r2SCAN on HSE06 geometries run on alpha-quartz silicon dioxide, tin-for-silicon substitution adjacent to an aluminum-for-silicon substitution, charge 0, spin 1/2, about C1 symmetry, nucleus: O with 1 Si at 1.61 Å and 1 Al at 1.71 Å, 2.52 Å from the atom with the most spin (remark: HSE06, which gave the structure, may spread the hole too far) finished: e²qQ/h for ¹⁷O = 3.44 MHz, spin density integrated over the atom's Voronoi cell = 0.218 electrons
r2SCAN on HSE06 geometries run on alpha-Al2O3 (R-3c), Hf on Al's site next to a vacancy of Al, charge 0, spin 1, about C1 symmetry, nucleus: O with 3 Al at 1.88 to 1.95 Å, with the most spin finished: e²qQ/h for ¹⁷O = -11.8 MHz, spin density integrated over the atom's Voronoi cell = 0.722 electrons
HSE run on polar orthorhombic hafnium dioxide (Pca21), oxygen vacancy defect adjacent to a silicon-for-hafnium substitution, charge +1, spin 1/2, on the O site with 4 Hf at a mean 2.18 Å, about C1 symmetry, nucleus: O with 4 Hf at 2.12 to 2.32 Å, 4.11 Å from the atom with the most spin (remark: the electron may be partly the host's own; the sign means little, as η is near 1) finished: e²qQ/h for ¹⁷O = -1.17 MHz, η_Q = 0.93